DFT results

Co3Cu5 (#123)
functional: DFT (LDA)
volume: 10.6 Å³ per atom

Hg3ZnS2Te2 (#156), (0001) plane strained biaxially by +2.4%
functional: OFR2
volume: 29.3 Å³ per atom

C4H5N2O3P (P21/c), at 2 GPa
functional: DFT-r2SCAN
remark: doubtful
hole mass (harmonic mean over directions): 2.322 m_e

HgSiSe (#156)
functional: DFT-HSE06
remark: doubtful: it includes the strain energy of another functional's geometry
formation energy: 0.12 eV per atom

Zr4Ti2BSb2 (#38), (100) plane strained biaxially by -1%
functional: SevenNet-l3i5 (machine-learned potential)
volume: 19.2 Å³ per atom

B7N4P3 (I-4m2), +3% uniaxial strain along [100]
functional: PET-MAD-S 1.6 (machine-learned potential)
energy relative to the unstrained cell: 10.06 meV/atom
uniaxial stress, positive in tension: 13.00 GPa

SrTe3 (#113)
functional: DFT-r2SCAN
hole mass (harmonic mean over directions): 0.865 m_e

NbSe2 (#186), -0.5% axial strain in the [11-20] direction
functional: BEEF-vdW
density of states within about 0.4 eV of the Fermi level: 0.745 states/eV per atom